DFT results

r²SCAN gives monoclinic Ca5CAs2 (P2_1/c, No. 14) a calculated minimum direct band gap of 0.27 eV. HSE06 gives Cs6MgGe6Si2 (Fmm2) a calculated minimum direct band gap of 1.95 eV, a calculated electronic band gap E_g with SOC included of 1.93 eV and an E_compound − E_competing phases of 15 meV atom⁻¹. r2SCAN+rVV10 predicts that triclinic InZr3N5 (P-1, No. 2) has a calculated minimum direct band gap of 0.28 eV. r2SCAN+U predicts that orthorhombic CuFeNbO6 (P222, No. 16) has a calculated minimum direct band gap of 0.39 eV. HSE06 gives monoclinic YMnFeO4 (P2/m, No. 10) a calculated minimum direct band gap of 1.40 eV. r2SCAN+rVV10 gives monoclinic BiInO3 (P2_1/c, No. 14) a calculated minimum direct band gap of 2.88 eV. HSE06 gives Y2O2(CN2) (P-3m1) a calculated minimum direct band gap of 5.20 eV. r²SCAN predicts that triclinic MoO (P-1, No. 2) has a calculated minimum direct band gap of 0.71 eV. HSE06 predicts that monoclinic Ca2NbMoO6 (P2_1/c, No. 14) has a calculated minimum direct band gap of 1.96 eV, a crystal density of 5.01 g/cm3 and an E_compound − E_competing phases of 11 meV atom⁻¹. r2SCAN+rVV10 predicts that tetragonal PtSnO4(CO2) (I4/m, No. 87) has a calculated minimum direct band gap of 2.32 eV. r²SCAN predicts that orthorhombic BaWF8 (Pmma, No. 51) has a calculated minimum direct band gap of 3.73 eV. r2SCANh predicts that trigonal Sr9Ga20O34Cl10 (P-3, No. 147) has a calculated minimum direct band gap of 4.29 eV, a calculated electronic band gap E_g with SOC included of 4.04 eV, a crystal density of 4.64 g/cm3 and an E_compound − E_competing phases of 35 meV atom⁻¹.